Compound & Symmetry & System & Functional & Remark & Isotropic ⁷³Ge hyperfine constant [MHz] & ⁷³Ge dipolar hyperfine constant T (A∥ = a$_{iso}$ + 2T) [MHz] \\
\hline
α-germanium & - & As–vacancy pair (E center), at the measured lattice, charge -2, spin 1/2, about Cs symmetry, nucleus: Ge with 4 Ge at 2.46 to 2.51 Å, 4.45 Å from the atom with the most spin, mean of 2 alike & HSE06 & probably depends on the cell's size; sensitive to the k-mesh; the isotropic part lacks core polarization & -6.58 & -0.83 \\
sapphire (alumina) & - & Ge-for-Al substitution adjacent to a Mg-for-Al substitution, charge -1, spin 1/2, about C3 symmetry, nucleus: Ge with 6 O at 2.02 to 2.04 Å, part of the defect and with the most spin & DD-PBE0 on HSE06 geometries & this charge is never the stable one; the isotropic part lacks core polarization & -1630 & -2.52 \\
zinc-blende SiGe & F-43m & vanadium (V, which isn't a vacancy) on Si's site, an ordered alloy, charge -1, spin 1, about Td symmetry, nucleus: Ge with 3 Si at 2.38 to 2.39 Å and 1 V at 2.47 Å, 2.47 Å from the atom with the most spin, mean of 4 alike & DD-PBE0 on HSE06 geometries & the isotropic part lacks core polarization & 20.2 & 1.10 \\
A-type lanthanum oxide & - & Ge-for-La substitution adjacent to a Ge-for-La substitution, charge +1, spin 1/2, about C1 symmetry, nucleus: Ge with 4 O at 1.75 to 1.79 Å, part of the defect, 3.76 Å from the atom with the most spin & HSE06 & this charge is never the stable one; the isotropic part lacks core polarization & -0.38 & -0.15 \\
cubic Y2O3 & Ia-3 & Ge on Y's site next to N on O's site, charge -1, spin 1/2, on the Y site with 6 O at a mean 2.28 Å, about C1 symmetry, nucleus: Ge with 1 N at 1.82 Å and 2 O at 1.91 to 1.95 Å, part of the defect and with the most spin & PBEsol on HSE06 geometries & this charge is never the stable one; the isotropic part lacks core polarization & -640 & -15.2 \\
tetragonal germanium dioxide & - & Hg-for-Ge substitution, charge +1, spin 1/2, about D2h symmetry, nucleus: Ge with 6 O at 1.86 to 1.94 Å, 3.49 Å from the atom with the most spin, mean of 4 alike & r2SCAN on HSE06 geometries & the isotropic part lacks core polarization & 0.40 & -0.06 \\
monoclinic gallium oxide & - & Be-for-Ga substitution adjacent to a Ge-for-Ga substitution, charge +1, spin 1/2, on the Ga site with 4 O at a mean 1.84 Å and the Ga site with 4 O at a mean 1.84 Å, about C1 symmetry, nucleus: Ge with 4 O at 1.76 to 1.78 Å, part of the defect, 3.35 Å from the atom with the most spin & DD-PBE0 on HSE06 geometries & the isotropic part lacks core polarization & 0.25 & -0.06 \\
cubic diamond (carbon) & - & Be at a substitutional site adjacent to Ge at a substitutional site, charge -1, spin 1/2, about C3v symmetry, nucleus: Ge with 3 C at 1.80 Å and 1 Be at 1.88 Å, part of the defect and with the most spin & DD-PBE0 on HSE06 geometries & the isotropic part lacks core polarization & -274 & -25.7 \\
monoclinic zirconia & P2$_1$/c, monoclinic & Ge-for-Zr substitution adjacent to a native O interstitial, charge +1, spin 1/2, about C1 symmetry, nucleus: Ge with 6 O at 1.84 to 1.97 Å, part of the defect, 2.69 Å from the atom with the most spin & r2SCAN on HSE06 geometries & the isotropic part lacks core polarization & 8.45 & -0.17 \\
β-Si3N4 & P63/m & C on Si's site next to Ge on Si's site, charge -1, spin 1/2, about C1 symmetry, nucleus: Ge with 4 N at 1.81 to 1.88 Å, part of the defect, 3.02 Å from the atom with the most spin & PBEsol on HSE06 geometries & the isotropic part lacks core polarization & -108 & -2.51 \\
4H-silicon carbide & P6$_3$mc, hexagonal & B-for-C substitution adjacent to a Ge-for-Si substitution, 4H polytype, charge 0, spin 1/2, on the hexagonal site of Si and the quasi-cubic site of C, about C1 symmetry, nucleus: Ge with 3 C at 1.94 to 1.99 Å and 1 B at 2.01 Å, part of the defect, 2.01 Å from the atom with the most spin & r2SCAN on HSE06 geometries & the isotropic part lacks core polarization & -0.37 & -6.40 \\
bixbyite indium oxide & Ia$\bar{3}$, cubic & Ge-for-In substitution adjacent to a Mg-for-In substitution, charge +1, spin 1/2, on the In site with 6 O at a mean 2.18 Å and the In site with 6 O at a mean 2.19 Å, about C1 symmetry, nucleus: Ge with 6 O at 1.91 to 1.98 Å, part of the defect, 5.12 Å from the atom with the most spin & r2SCAN on HSE06 geometries & a lower, rearranged state exists; the isotropic part lacks core polarization & 0.32 & -0.02 \\
wurtzite AlN & P63mc & Ge on Al's site next to a vacancy of Al, charge +1, spin 3/2, about Cs symmetry, nucleus: Ge with 4 N at 1.81 to 1.89 Å, part of the defect, 3.75 Å from the atom with the most spin & PBEsol on HSE06 geometries & the isotropic part lacks core polarization & 1.99 & -0.08 \\